Computed values

compound, space group, system, functional, result, experimental value
BeGeP2, Pna21, -, HSE, calculated bandgap energy 1.46 eV, -
Co3F14, P-3, -, r²SCAN, site magnetic moment (max.) 3.12 μ_B; spontaneous magnetization 0.35 T; energy of the lowest non-ferromagnetic order relative to the ferromagnetic state -10 meV per magnetic atom, -
Li2SrAs2, I4/mmm, -, HSEsol, E_form -0.97 eV/atom, -
SrLaCoFeO6, R3, -, r²SCAN, average volume per atom 11.3 Å^3/atom, -
NaCrGe2O6, C2/c, -, "PBEsol+DMFT at 600 K, paramagnetic", max. local √⟨m_z²⟩ (DMFT) 3.07 μ_B; maximum persistent local magnetic moment along one axis in the paramagnetic state (DMFT) 2.9 μ_B; DMFT band gap in the paramagnetic phase 3.1 eV, -
Li3LuO3, P-31m, -, HSE, total magnetic moment per atom 0.00 Bohr magnetons per atom, -
beryllium silicate, I-42d, -, HSE, E_form -2.81 eV/atom, "Be2SiO4 (phenacite, R-3): formation enthalpy = -2149.3 kJ/mol (298 K)"
KAgH2, I4/mcm, -, r²SCAN, ε_elec from r2SCAN 4.55, -
Li3Mn2BeP3, Imm2, -, r²SCAN+rVV10, site magnetic moment (max.) 3.71 μ_B; spontaneous magnetization 0.00 T; energy of the lowest non-ferromagnetic order relative to the ferromagnetic state -564.8 meV per magnetic atom, -
ordered Ga2Se0.5S2.5, Pmm2, -, r²SCAN+rVV10, total magnetic moment per atom 0.00 Bohr magnetons per atom, -
Hf5CoIn3, P63/mcm, -, "the learned potential PET-OMATPES, at its own relaxed structure and not DFT's", equilibrium volume predicted by a machine-learned interatomic potential 20.54 Å^3/atom; formation energy E_f from a purely MLIP-based relaxation -0.228 eV/atom; energy relative to competing phases after MLIP-only relaxation 56 meV per atom, -
Li6Zn5O8, Pmm2, -, r²SCAN, E_form -1.79 eV/atom, -
Hg3AsTe4I, P63mc, -, HSE06+D3, E_form -0.18 eV/atom, -
Cs2BiTaO6, Fm-3m, -, r²SCAN, average volume per atom 14.9 Å^3/atom, -
CuMnF6, P-1, -, r²SCAN, calculated density 4.22 g cm⁻³; energy above the convex hull of competing phases -63 meV per atom; cohesive energy 3.90 eV/atom, -
MnScAlO4, R3m, bands: r2scan, constrained RPA (on r²SCAN's bands without spin), cRPA Hubbard U for the frontier d bands 5.1 eV; intra-atomic exchange parameter J_cRPA for the frontier d states 0.49 eV; cRPA U/W ratio of the frontier d bands 2.18; ratio of the intersite electron-transfer energy cost to the hopping-induced orbital broadening 4.77, -
Ba4Mn3O9, Imm2, -, r²SCAN, calculated bandgap energy 1.54 eV, -
B1 lanthanum antimonide, -, -, mBJ, calculated difference between the lowest direct gap and the fundamental band gap in mBJ 0.39 eV, -
NaClO4, F-43m, -, PBE0, "calculated smallest direct band-gap energy E_g,dir 7.07 eV; calculated density 2.03 g cm⁻³; energy above the convex hull of competing phases 221 meV per atom", NaClO4 (Cmcm): density = 2.52 g/cm³ (298 K)
Mn2Cr2VSe6, R-3, -, r²SCAN, average volume per atom 19.9 Å^3/atom, -
LuMn2SiC, Cmcm, -, r²SCAN, average volume per atom 13.5 Å^3/atom, -
NaAcTc2O6, Pmn21, -, r²SCAN+rVV10, calculated density 7.39 g cm⁻³; energy above the convex hull of competing phases -24 meV per atom; cohesive energy 5.88 eV/atom, -
BaLaCuGaO5, Cc, -, r²SCAN, rigidity modulus 49 GPa; Young's modulus E 128 GPa, -
TlOH, R-3m, -, rev-vdW-DF2, average volume per atom 18.3 Å^3/atom, -
MgRh6As4, P-6m2, -, r²SCAN, calculated density 9.38 g cm⁻³; energy above the convex hull of competing phases 26 meV per atom; cohesive energy 4.73 eV/atom; N(E_F) 0.45 per eV per atom, -
ordered Na0.5Li0.5CaF3, R3, -, r²SCAN, average volume per atom 13.3 Å^3/atom, -
ScTa2O6Br, Cmcm, -, r²SCAN+rVV10, calculated density 6.49 g cm⁻³; cohesive energy 6.96 eV/atom, -
Lu2SeS2, Immm, -, HSEsol, E_form -2.21 eV/atom, -
CaGd2SnC, P4/mmm, -, r²SCAN, total magnetic moment per atom 0.00 Bohr magnetons per atom, -
NaMn2O4, C2/m, -, GGA-PBE, E_form -1.70 eV/atom, -
MnFeB2, Pmc21, -, r²SCAN, average volume per atom 8.3 Å^3/atom, -
CuMgMn3Ti3O12, P1, -, HSE, electronic band gap at the HSE06 level 0.91 eV, -